GFN1-xTB (tight binding) predicts that GeSi$_2$N$_4$ (Cc) has a volume of 11 Å^3/atom.